| formula | symmetry | case | method | total energy per atom referenced to zero strain [meV/atom] | uniaxial stress (tension positive) [GPa] |
|---|---|---|---|---|---|
| Zr<sub>3</sub>O (zirconium oxide) | R-3c, #167 | +1.5% uniaxial strain along [11-20] | PET-OMat-S (machine-learned potential) | 1.540 | 1.833 |